Calculated properties

At the rev-vdW-DF2 level, Ti(CH3)Cl* dissociation into TiCl* and CH3* on the Si/Ti-terminated Ti5Si3(0001) surface shows a titanium-carbon distance in the activated complex (bond being broken) of 2.73 Å, a ν_imag of the transition state (magnitude, slab frozen) of 96 cm-1, a net Bader charge of the adsorbate at the transition state of -0.17 e and a change in forward activation energy on including zero-point energy of -0.03 eV.

At the DD-PBE0 on HSE06 geometries level, Si on Al's site next to a vacancy of Al in wurtzite AlN in P63mc (charge -1, spin 1/2, about C1 symmetry, nucleus: Al with 4 N at 1.89 to 1.90 Å, 4.62 Å from the atom with the most spin) (remark: the isotropic part lacks core polarization) shows an isotropic component of the aluminum-27 hyperfine interaction of 5.50 MHz and a ²⁷Al dipolar hyperfine coupling b (A∥ = a_iso + 2b) of 1.08 MHz.